Relaxed structures from a DFT study of Al on Ga's site next to a vacancy of O in Ga2O3 (C2/m)

They can include metastable forms and reference structures, such as a clean host or a free molecule. Learned potentials proposed many of the starting structures, and made any amorphous part.

A periodic cell (AlGa67O101, charge +1, net moment 1 μB), relaxed in HSE06:
169
Lattice="-3.3507 -4.5598 -11.2842 -1.3888 -12.1593 5.641 -10.8679 6.0797 -5.6454" pbc="T T T"
Ga -13.517 1.525 -15.269
O -13.048 -4.565 -13.493
O -13.055 -1.514 -13.494
O -13.044 1.537 -13.495
Ga -10.162 -3.017 -12.954
Ga -10.164 0.042 -12.953
O -9.19 -4.548 -12.656
O -9.185 -1.486 -12.661
Ga -13.408 -6.08 -12.34
Ga -13.373 -3.043 -12.336
Ga -13.371 0.011 -12.335
O -11.513 -6.083 -11.657
O -5.395 -4.56 -11.644
O -11.498 -3.039 -11.647
O -11.499 0.016 -11.647
O -13.581 -7.601 -10.935
O -7.445 -6.088 -10.904
O -13.55 -4.57 -10.921
O -7.442 -3.035 -10.925
O -13.544 -1.519 -10.923
Ga -11.672 -10.643 -10.263
Ga -11.691 -7.602 -10.295
Ga -11.664 -4.561 -10.253
Ga -5.551 -6.08 -10.239
Ga -5.563 -3.043 -10.235
Ga -11.667 -1.527 -10.231
Ga -11.667 1.513 -10.229
O -9.799 -7.604 -9.908
O -3.637 -6.076 -9.912
O -9.761 -4.579 -9.897
O -9.758 -1.528 -9.912
O -9.749 1.526 -9.926
Ga -8.788 -9.102 -9.612
Ga -8.788 -6.105 -9.611
Ga -8.778 -3.052 -9.624
Ga -8.778 -0.003 -9.621
O -12.011 -12.143 -9.087
O -12.024 -9.1 -9.107
O -5.885 -7.597 -9.067
O -12.022 -6.105 -9.099
O -5.915 -4.569 -9.072
O -12.006 -3.058 -9.078
O -5.911 -1.519 -9.086
O -12.004 -0.007 -9.075
O -12 3.037 -9.079
O -8.346 -12.113 -7.846
O -8.446 -8.997 -7.799
O -8.45 -6.205 -7.797
O -8.348 -3.087 -7.841
O -8.328 -0.017 -7.847
Ga -5.439 -13.677 -7.301
Ga -5.429 -10.635 -7.3
Ga -11.644 -9.062 -7.335
Ga -5.337 -7.597 -7.322
Ga -11.645 -6.14 -7.328
Ga -5.437 -4.564 -7.303
Ga -11.562 -3.083 -7.3
Ga -5.454 -1.522 -7.311
Ga -11.558 -0.023 -7.296
Ga -11.561 3.027 -7.298
O -4.452 -12.157 -7.011
O -10.604 -10.554 -7.019
O -4.412 -9.135 -7.009
O -4.411 -6.058 -7.012
O -10.609 -4.646 -7.012
O -4.463 -3.039 -7.015
O -10.58 -1.555 -7.01
O -10.575 1.505 -7.014
O -10.575 4.554 -7.037
Ga -8.666 -13.657 -6.699
Ga -8.688 -10.598 -6.688
Ga -8.692 -4.603 -6.685
Ga -2.56 -3.036 -6.684
Ga -8.672 -1.543 -6.692
Ga -8.665 1.514 -6.701
Al -8.403 -7.601 -6.608
O -6.788 -13.661 -6.009
O -6.79 -10.597 -6.016
O -12.918 -9.099 -6.004
O -6.695 -7.599 -6.027
O -12.924 -6.099 -6.001
O -6.793 -4.604 -6.016
O -6.791 -1.542 -6.01
O -6.786 1.522 -6.013
O -8.834 -12.122 -5.289
O -8.816 -9.014 -5.323
O -8.818 -6.186 -5.322
O -2.684 -4.548 -5.274
O -8.839 -3.079 -5.283
O -2.72 -1.522 -5.272
O -8.83 -0.009 -5.283
O -8.825 3.046 -5.293
Ga -6.948 -12.158 -4.602
Ga -6.895 -9.132 -4.577
Ga -13.092 -7.602 -4.589
Ga -6.895 -6.069 -4.577
Ga -6.95 -3.043 -4.601
Ga -6.953 0.002 -4.597
Ga -6.94 3.045 -4.599
O -11.14 -7.602 -4.428
O -5.041 -15.2 -4.269
O -5.037 -12.153 -4.273
O -4.999 -9.124 -4.267
O -4.998 -6.078 -4.266
O -11.15 -4.571 -4.284
O -5.038 -3.051 -4.27
O -11.161 -1.517 -4.266
O -5.042 0.004 -4.274
O -11.154 1.524 -4.266
Ga -4.052 -13.679 -3.985
Ga -4.02 -10.65 -3.977
Ga -10.16 -9.107 -4.009
Ga -4.011 -7.601 -3.975
Ga -10.166 -6.094 -4.011
Ga -4.021 -4.552 -3.971
Ga -10.178 -3.042 -3.981
Ga -4.065 -1.52 -3.974
Ga -10.167 0.001 -3.981
Ga -10.16 3.044 -3.988
O -7.244 -7.6 -3.451
O -7.295 -10.633 -3.445
O -7.289 -4.569 -3.444
O -7.283 -1.524 -3.444
O -7.281 1.53 -3.441
O -3.595 -13.678 -2.206
O -3.574 -10.653 -2.2
O -9.721 -9.116 -2.231
O -3.572 -7.602 -2.197
O -9.727 -6.094 -2.234
O -3.579 -4.555 -2.193
O -9.718 -3.044 -2.21
O -3.595 -1.515 -2.2
O -3.591 1.535 -2.207
Ga -6.833 -10.637 -1.666
Ga -6.809 -7.601 -1.665
Ga -6.818 -4.558 -1.668
Ga -6.82 -1.511 -1.671
O -5.856 -12.162 -1.38
O -5.831 -9.126 -1.381
O -5.83 -6.077 -1.374
O -11.975 -4.562 -1.376
O -5.84 -3.036 -1.37
Ga -10.054 -7.604 -1.058
Ga -10.065 -4.569 -1.067
Ga -3.955 -12.164 -1.04
Ga -3.918 -9.126 -1.046
Ga -3.919 -6.08 -1.042
Ga -3.928 -3.035 -1.037
Ga -3.93 0.011 -1.047
O -2.035 -9.136 -0.356
O -8.161 -7.596 -0.377
O -2.034 -6.081 -0.353
O -8.172 -4.567 -0.383
O -2.036 -3.038 -0.357
O -10.217 -6.077 0.349
O -4.091 -10.648 0.364
O -4.086 -7.6 0.363
O -4.09 -4.552 0.382
Ga -2.197 -4.557 1.048
Ga -2.202 -10.634 1.056
Ga -2.203 -7.594 1.053
O -6.417 -9.111 1.365
O -6.414 -6.064 1.38
Ga -5.438 -10.637 1.659
Ga -5.43 -7.591 1.656
O -2.529 -12.163 2.206
O -2.543 -9.116 2.208
O -2.557 -6.068 2.215
Ga -2.09 -12.164 3.986

A periodic cell (AlGa67O101), relaxed in HSE06:
169
Lattice="-3.3507 -4.5598 -11.2842 -1.3888 -12.1593 5.641 -10.8679 6.0797 -5.6454" pbc="T T T"
Ga -13.523 1.519 -15.275
O -13.073 -4.557 -13.488
O -13.067 -1.519 -13.492
O -13.076 1.52 -13.495
Ga -10.181 -3.031 -12.948
Ga -10.18 0.004 -12.946
O -9.19 -4.546 -12.666
O -9.186 -1.513 -12.662
Ga -13.401 -6.083 -12.332
Ga -13.405 -3.039 -12.33
Ga -13.406 -0.002 -12.334
O -5.388 -4.556 -11.652
O -11.523 -3.027 -11.651
O -11.525 0.009 -11.652
O -11.521 -6.079 -11.644
O -13.556 -7.599 -10.925
O -7.455 -6.065 -10.885
O -13.563 -4.556 -10.92
O -7.435 -3.028 -10.934
O -13.573 -1.517 -10.921
Ga -5.57 -6.077 -10.251
Ga -11.663 -10.622 -10.245
Ga -11.64 -7.575 -10.24
Ga -11.669 -4.562 -10.232
Ga -5.548 -3.039 -10.244
Ga -11.69 -1.52 -10.235
Ga -11.69 1.516 -10.238
O -9.73 -7.52 -9.858
O -3.65 -6.079 -9.913
O -9.775 -4.556 -9.944
O -9.781 -1.503 -9.932
O -9.778 1.512 -9.906
Ga -8.805 -3.031 -9.669
Ga -8.784 -9.061 -9.582
Ga -8.778 -0.002 -9.612
Ga -8.7 -6.01 -9.367
O -12.006 -12.142 -9.085
O -11.991 -9.099 -9.081
O -5.921 -7.593 -9.076
O -12.026 -6.082 -9.064
O -5.881 -4.556 -9.081
O -12.02 -3.041 -9.075
O -5.885 -1.524 -9.081
O -12.033 0.001 -9.078
O -12.015 3.04 -9.08
O -8.318 -12.163 -7.856
O -8.327 -3.02 -7.895
O -8.377 -9.066 -7.777
O -8.332 -0.007 -7.836
Ga -5.436 -10.64 -7.301
Ga -11.545 -9.111 -7.306
Ga -5.453 -7.609 -7.309
Ga -11.545 -6.094 -7.298
Ga -5.407 -4.565 -7.314
Ga -11.543 -3.054 -7.304
Ga -5.439 -1.521 -7.303
Ga -11.57 -0.002 -7.304
Ga -11.575 3.04 -7.299
O -4.45 -12.157 -7.009
O -10.574 -10.64 -7.004
O -4.457 -9.117 -7.006
O -10.503 -7.601 -7.005
O -4.451 -6.097 -7.01
Ga -8.594 -4.717 -7.023
O -10.543 -4.578 -7.029
O -4.448 -3.04 -7.008
O -10.582 -1.52 -7.016
O -10.584 1.521 -7.011
O -10.578 4.56 -7.02
Ga -8.662 -13.692 -6.699
Ga -8.666 -10.674 -6.694
Ga -2.533 -3.038 -6.687
Ga -8.673 -1.547 -6.675
Ga -8.67 1.51 -6.671
Al -8.73 -7.77 -6.489
O -6.862 -7.6 -6.08
O -6.832 -4.627 -6.099
O -6.773 -13.674 -6.011
O -6.787 -10.628 -6.002
O -12.896 -9.112 -6.016
O -12.895 -6.09 -6.013
O -6.775 -1.517 -6.008
O -6.777 1.525 -5.999
O -8.849 -6.21 -5.384
O -8.827 -12.157 -5.278
O -2.709 -4.554 -5.274
O -8.82 -2.982 -5.274
O -2.708 -1.525 -5.27
O -8.831 0.017 -5.27
O -8.829 3.05 -5.274
O -8.852 -9.125 -5.237
Ga -6.96 -6.086 -4.656
Ga -6.936 -12.172 -4.593
Ga -6.931 -9.149 -4.57
Ga -13.079 -7.598 -4.596
Ga -6.993 -3.026 -4.605
Ga -6.944 0.004 -4.585
Ga -6.938 3.048 -4.596
O -5.024 -15.195 -4.276
O -5.025 -12.158 -4.273
O -5.03 -9.118 -4.282
O -11.162 -7.6 -4.277
O -5.048 -6.079 -4.297
O -11.139 -4.559 -4.293
O -5.066 -3.05 -4.29
O -11.168 -1.513 -4.267
O -5.03 0.004 -4.278
O -11.17 1.525 -4.264
Ga -4.029 -13.677 -3.985
Ga -4.034 -10.639 -3.981
Ga -4.049 -7.591 -3.982
Ga -10.155 -6.08 -4.019
Ga -4.061 -4.557 -3.977
Ga -10.156 -3.029 -4.001
Ga -4.068 -1.531 -3.978
Ga -10.176 0.005 -3.979
Ga -10.176 3.043 -3.982
Ga -10.209 -9.127 -3.94
O -7.273 -7.604 -3.467
O -7.312 -4.581 -3.483
O -7.281 -10.654 -3.429
O -7.272 -1.508 -3.422
O -7.281 1.534 -3.438
O -3.588 -13.679 -2.204
O -3.589 -10.638 -2.206
O -9.711 -9.123 -2.188
O -3.597 -7.593 -2.209
O -9.706 -6.08 -2.232
O -3.611 -4.552 -2.199
O -9.716 -3.038 -2.215
O -3.612 -1.53 -2.199
O -3.583 1.511 -2.207
Ga -6.83 -7.602 -1.681
Ga -6.84 -4.567 -1.699
Ga -6.824 -10.645 -1.65
Ga -6.817 -1.513 -1.642
O -5.835 -12.163 -1.374
O -5.839 -9.119 -1.386
O -5.849 -6.081 -1.389
O -11.96 -4.56 -1.381
O -5.858 -3.053 -1.378
Ga -3.922 -9.118 -1.051
Ga -10.047 -4.555 -1.058
Ga -3.924 -12.159 -1.047
Ga -10.053 -7.591 -1.046
Ga -3.938 -6.072 -1.044
Ga -3.958 -3.03 -1.01
Ga -3.94 -0.011 -1.028
O -2.03 -9.127 -0.369
O -8.16 -7.591 -0.37
O -2.047 -6.075 -0.361
O -8.156 -4.555 -0.371
O -2.048 -3.04 -0.359
O -4.084 -10.641 0.358
O -4.089 -7.599 0.356
O -10.211 -6.074 0.355
O -4.102 -4.555 0.382
Ga -2.191 -10.636 1.041
Ga -2.203 -7.595 1.046
Ga -2.212 -4.557 1.046
O -6.411 -9.111 1.365
O -6.399 -6.044 1.39
Ga -5.426 -10.638 1.66
Ga -5.432 -7.583 1.651
O -2.537 -12.154 2.2
O -2.537 -9.12 2.2
O -2.559 -6.075 2.212
Ga -2.085 -12.157 3.976
Ga -2.079 -9.12 3.975
